{"compound": "a Si vacancy with 2 N in place of 2 C beside it near the interface of nitrided SiO2 on the polar faces of 4H-SiC", "system": "3.2 Å into the 4H-SiC from interface 1, the Si face, (0001), of 4H-SiC against nitrided SiO2", "method": "TASK", "remark": "one site in one model; the same calculation in HSE06 missed its lab check", "E_t − E_v (-1/-2), 4H-SiC [eV]": 1.80}